First-principles data

Calculations on Nd2ThPt2 [C2/m] with r2SCAN yield a density of 11.04 g/cm^3, an energy relative to competing phases of 26 meV per atom and a DOS(EF) of 0.72 per eV per atom.